Nb4Pt [C2/m] by r2SCAN → reflectance at 450 nm 59 %, reflectance at 550 nm 64 %, reflectance at 633 nm 67 %, reflectance at 650 nm 67 %
Na5Gd4Si4O16F [I-4] by r2SCAN → maximum spin moment within an atomic sphere 6.87 μ_B, mean spin splitting ⟨ΔEs⟩ of the filled bands (topmost 1 eV) 0.015 eV, mean spin splitting ⟨ΔEs⟩ of the empty bands (lowest 1 eV) 0.002 eV, ΔE (lowest non-altermagnetic order minus lowest altermagnetic order) 0.0 meV per magnetic atom
Mg3Ag12In [P4/mmm] by r2SCAN → reflectance at 450 nm 58 %, reflectance at 550 nm 74 %, reflectance at 633 nm 91 %, reflectance at 650 nm 92 %
Pt6Ni5Co [Cmmm, #65] by r2SCAN → minimum Co–Pt interatomic distance 2.62 angstrom, minimum Ni–Pt interatomic distance 2.62 angstrom
Ga2Mg4Ba [Cmmm, #65] by r2SCAN → PDOS(EF) of barium 5d orbitals per eV per atom of Ba 0.64, PDOS(EF) of gallium 4s orbitals per eV per atom of Ga 0.060, PDOS(EF) of gallium 4p orbitals per eV per atom of Ga 0.72
In2RuLaBa [P4/mmm, #123] by r2SCAN → density of states at the Fermi energy 0.76 per eV per atom
NbHf3C2N2 [R-3m, #166] by r2SCAN → Hf 5d orbital occupancy per atom 2.5, centroid of the occupied Hf 5d PDOS (EF = 0) -4.71 eV, Nb 4d orbital occupancy per atom 3.8, centroid of the occupied Nb 4d PDOS (EF = 0) -4.13 eV, C 2p orbital occupancy per atom 3.3, centroid of the occupied C 2p PDOS (EF = 0) -4.18 eV
La2GeBr2 [R-3m, #166] by r2SCAN+rVV10 → minimum La–Ge interatomic distance 3.06 angstrom, minimum La–Br interatomic distance 3.10 angstrom
AgZnAl [P3m1] by r2SCAN → ⟨V_Bader⟩(Ag) 18.3 Å³, ⟨V_Bader⟩(Zn) 14.6 Å³, ⟨V_Bader⟩(Al) 14.5 Å³
Ga5Mg [Cm, #8] by r2SCAN → worst-axis ρ0λ 8.82 ×10⁻¹⁶ Ω m²
CdBF5 [C2/c, #15] by r2SCAN → conduction-band density-of-states effective mass 0.68 m_e, CB effective density of states at 300 K 1.4e+19 cm^-3, ΔE to next CB 2.75 eV, hole mass 1.9 m_e, m*_DOS,h 2.5 m_e, Nv at 300 K 1e+20 cm^-3
Zr6NiSn2 [P-62m] by r2SCAN → volume 21.5 Å³/atom
Ca3SeS2 [P-3m1] by r2SCAN → energy offset between the first and second valence bands 0.00 eV
KPbScCl6 [P-31c] by r2SCAN+rVV10 shifted to the HSE06 gap → long-wavelength index of refraction 1.79, electronic contribution to the dielectric constant 3.21, n(589 nm) 1.83, double refraction at long wavelengths 0.067, refractive-index anisotropy at 589 nm 0.077, Abbe number 27
Ti4Sc2Ge3C3 [C2/c, #15] by r2SCAN → Sc 3d orbital occupancy per atom 1.8, Ti 3d orbital occupancy per atom 2.8, centroid of the occupied Ti 3d PDOS (EF = 0) -2.56 eV, Ge 4s orbital occupancy per atom 1.5, centroid of the occupied Ge 4s PDOS (EF = 0) -8.57 eV, Ge 4p orbital occupancy per atom 2.9
CuSm2As3O [Pnma, #62] by r2SCAN → As 4p orbital occupancy per atom 3.6, centroid of the occupied As 4p PDOS (EF = 0) -3.26 eV, O 2p orbital occupancy per atom 4.8, centroid of the occupied O 2p PDOS (EF = 0) -4.75 eV
RhCo2S4 [C2/m, #12] by HSE06 → max. abs. magnetic moment per Co atom (within atomic spheres) 0.48 μ_B, max. abs. magnetic moment per Rh atom (within atomic spheres) 0.10 μ_B
RaWO4 [I41/a] by r2SCAN → mean atoms-in-molecules (AIM) charge on Ra 1.73 e, mean atoms-in-molecules (AIM) charge on W 2.94 e, mean atoms-in-molecules (AIM) charge on O -1.17 e
ULuCsS5 [Cmcm, #63] by r2SCAN+rVV10 → mean atoms-in-molecules (AIM) charge on Cs 0.82 e, mean atoms-in-molecules (AIM) charge on Lu 1.98 e, mean atoms-in-molecules (AIM) charge on U 2.10 e, mean atoms-in-molecules (AIM) charge on S -0.98 e
Co2YSiP [I4mm, #107] by r2SCAN → ⟨V_Bader⟩(Y) 13.9 Å³, ⟨V_Bader⟩(Co) 12.6 Å³, ⟨V_Bader⟩(Si) 14.2 Å³, ⟨V_Bader⟩(P) 17.3 Å³
C14H20Co3N22O10 [P-1] by r2SCAN+rVV10 → magnetisation μ0M 0.14 T
Fe2CaAsP [I4mm, #107] by r2SCAN → plasma frequency ωp 1.32 eV, square root of the mean-square Fermi velocity 2.83 ×10⁵ m/s, λ × ρ0 91.0 ×10⁻¹⁶ Ω m², ωp,min 1.19 eV, largest intraband plasma frequency 1.54 eV, ρλ product along the best axis 86.1 ×10⁻¹⁶ Ω m²
Pd8AlSb2 [C2/m] by r2SCAN → worst-axis ρ0λ 21.3 ×10⁻¹⁶ Ω m²
ordered Ba0.5Sr0.5B6 [Fm-3m, #225] by r2SCAN → onset of interband transitions 2.00 eV, solar absorptance of an opaque sample 72 %, T_vis of a 10 nm film 57 %, average interband dielectric loss factor ε″ over the 800–2500 nm band 0.02